According to r2SCAN meta-GGA, Y2PdPt3Si4 (P-4m2, #115) has an ωp of 4.81 eV, a Fermi-surface rms average of vF of 5.87 ×10⁵ m/s, a λ × ρ0 of 13.2 ×10⁻¹⁶ Ω m², a plasma frequency along the direction where it is lowest of 3.66 eV, a ħω_p (max) of 5.29 eV and a ρλ along the most favorable axis of 11.0 ×10⁻¹⁶ Ω m².

At the r2SCAN+rVV10 level, La2RhAs2 (P63/mmc, #194) shows an ωp of 2.85 eV, a Fermi-surface rms average of vF of 3.19 ×10⁵ m/s, a λ × ρ0 of 26.0 ×10⁻¹⁶ Ω m², a plasma frequency along the direction where it is lowest of 0.75 eV, a ħω_p (max) of 3.45 eV and a ρλ along the most favorable axis of 18.4 ×10⁻¹⁶ Ω m².

According to r2SCAN+rVV10, Ba4BiSbN (I4mm, #107) has an ωp of 2.27 eV, a Fermi-surface rms average of vF of 4.04 ×10⁵ m/s, a λ × ρ0 of 44.5 ×10⁻¹⁶ Ω m², a plasma frequency along the direction where it is lowest of 0.70 eV, a ħω_p (max) of 2.73 eV and a ρλ along the most favorable axis of 31.5 ×10⁻¹⁶ Ω m².

At the r2SCAN meta-GGA level, Ba3Zn2Ga9 (Immm, #71) shows an ωp of 3.75 eV, a Fermi-surface rms average of vF of 5.88 ×10⁵ m/s, a λ × ρ0 of 22.2 ×10⁻¹⁶ Ω m², a plasma frequency along the direction where it is lowest of 3.08 eV, a ħω_p (max) of 4.43 eV and a ρλ along the most favorable axis of 17.7 ×10⁻¹⁶ Ω m².

According to r2SCAN meta-GGA, Ca3Rh2Ga3 (Pnma, #62) has an ωp of 1.87 eV, a Fermi-surface rms average of vF of 2.43 ×10⁵ m/s, a λ × ρ0 of 36.8 ×10⁻¹⁶ Ω m², a plasma frequency along the direction where it is lowest of 1.40 eV, a ħω_p (max) of 2.33 eV and a ρλ along the most favorable axis of 24.7 ×10⁻¹⁶ Ω m².

At the r2SCAN meta-GGA level, Y6Cu2Zn (Immm, #71) shows an ωp of 1.76 eV, a Fermi-surface rms average of vF of 1.94 ×10⁵ m/s, a λ × ρ0 of 33.1 ×10⁻¹⁶ Ω m², a plasma frequency along the direction where it is lowest of 1.56 eV, a ħω_p (max) of 2.04 eV and a ρλ along the most favorable axis of 24.8 ×10⁻¹⁶ Ω m².

At the r2SCAN meta-GGA level, RuSn4 (I4/mmm) shows an ωp of 4.74 eV, a Fermi-surface rms average of vF of 6.94 ×10⁵ m/s, a λ × ρ0 of 16.0 ×10⁻¹⁶ Ω m², a plasma frequency along the direction where it is lowest of 3.84 eV, a ħω_p (max) of 5.14 eV and a ρλ along the most favorable axis of 13.4 ×10⁻¹⁶ Ω m².

According to r2SCAN+rVV10, BaSr2InO (P4/mmm) has an ωp of 2.00 eV, a Fermi-surface rms average of vF of 2.89 ×10⁵ m/s, a λ × ρ0 of 40.4 ×10⁻¹⁶ Ω m², a plasma frequency along the direction where it is lowest of 1.92 eV, a ħω_p (max) of 2.04 eV and a ρλ along the most favorable axis of 36.7 ×10⁻¹⁶ Ω m².